Calculated properties

zinc blende ZnO with Sc on 12.5% of the cation sites and compensating vacancies on 6.25% of the cation sites, stress-free, one quasi-random Zn39Sc6O48 cell
functional: DFT-PBEsol
a lattice parameter: 4.540 Å

Na/Al co-substituted wurtzite ZnO with cation-site fractions of 25% Na and 25% Al, 0 GPa, Zn₂₄Na₁₂Al₁₂O₄₈ quasirandom supercell, single configuration
functional: DFT-HSE06
remark: not checked against measurements
a lattice parameter: 3.301 Å
cell parameter c: 5.190 Å

rs-AlN with 12.5 cation% Ga and 12.5 cation% Y, 0 GPa, Al₃₆Ga₆Y₆N₄₈ quasirandom supercell, single configuration
functional: DFT-r2SCAN
remark: not checked against measurements
a lattice parameter: 4.207 Å

GaN with dual cation substitution by Mg (25%) and Sn (25%) in the layered-hexagonal (h-BN-type) phase, layers held planar, 0 GPa, Ga₂₄Mg₁₂Sn₁₂N₄₈ quasirandom supercell, single configuration
functional: DFT-r2SCAN
remark: not checked against measurements
a lattice parameter: 3.479 Å
cell parameter c: 4.639 Å

perovskite SrZrO₃ with 1 Zr substituting for Sr and 1 Sr vacancy per 8 formula units, most favourable arrangement found, vanishing stress tensor, Pmm2, pseudocubic setting with a ≤ b ≤ c
functional: DFT-PBEsol
remark: not checked against measurements
unit cell parameter a: 4.025 Å
lattice constant b: 4.066 Å
unit-cell edge length c: 4.093 Å
volume per formula unit: 66.98 Å³
mean interoctahedral B–X–B bond angle: 152.3 °

perovskite BaTiO₃ with 1 Mg and 2 Nb both substituting for Ti per 8 formula units, lowest-energy configuration found, zero stress, space group Cm, pseudocubic axes with a ≤ b ≤ c
functional: DFT-PBEsol
remark: not checked against measurements
unit cell parameter a: 4.015 Å
lattice constant b: 4.026 Å
unit-cell edge length c: 4.026 Å
volume per formula unit: 65.07 Å³
mean interoctahedral B–X–B bond angle: 174.2 °
maximum angular distortion of the unit cell from 90°: 0.1 °

GaN with dual cation substitution by Ca (8.33%) and Zr (8.33%) in the layered-hexagonal (h-BN-type) phase, layers held planar, lattice-matched in plane to wurtzite (0001), biaxially strained by 0%, one SQS supercell (Ga₄₀Ca₄Zr₄N₄₈)
functional: DFT (LDA)
remark: not checked against measurements
a lattice parameter: 3.239 Å
cell parameter c: 4.948 Å

B3-type GaN with cation-site occupancies of 37.5% Zn and 12.5% W, 0 GPa, Ga₂₄Zn₁₈W₆N₄₈ quasirandom supercell, single configuration
functional: DFT (LDA)
remark: not checked against measurements
a lattice parameter: 4.521 Å

indium-doped GaN, hexagonal BN-like polymorph with planarity enforced, 8.33% cation-site doping, lattice-matched in plane to wurtzite (0001), biaxially strained by -1%, one SQS supercell (Ga₄₄In₄N₄₈)
functional: r2SCAN+rVV10
remark: not checked against measurements
a lattice parameter: 3.175 Å
cell parameter c: 5.265 Å

layered hexagonal (held flat) GaN with In on 16.7% of the cation sites, clamped to the wurtzite phase's (0001) plane at -3% biaxial strain, one quasi-random Ga40In8N48 cell
functional: r2SCAN+rVV10
remark: not checked against measurements
a lattice parameter: 3.139 Å
cell parameter c: 5.977 Å

B3-type ZnO with cation-site occupancies of 16.7% Na and 16.7% B, 0 GPa, Zn₃₂Na₈B₈O₄₈ quasirandom supercell, single configuration
functional: DFT-r2SCAN
remark: not checked against measurements
a lattice parameter: 4.490 Å

layered hexagonal (held flat) GaN with Gd on 33.3% of the cation sites, clamped to the wurtzite phase's (0001) plane at -3% biaxial strain, one quasi-random Ga32Gd16N48 cell
functional: DFT (LDA)
remark: not checked against measurements
a lattice parameter: 3.272 Å
cell parameter c: 5.892 Å